Cu₃Ni₃Cd₂ (Pmmm, No. 47) / PBEsol / calculated bandgap: 0.0 eV
Ca₄Pd₄AlCd (Pmmm, No. 47) / PBEsol (remark: doubtful) / N(E) within ~0.2 eV of E_F: 0.395 states/eV per atom
PdPtTe4 (Pca21) / MACE-MPA-0 (machine-learned potential) / mean atomic volume: 25 Å^3/atom
FeSi-type chromium monosilicide, +3% biaxial strain in the (111) plane, other dimensions held / BEEF-vdW (remark: doubtful: the average over energy may be far from the value at the Fermi level itself, and can even change the other way) / N(E) within ~0.2 eV of E_F: 1.184 states/eV per atom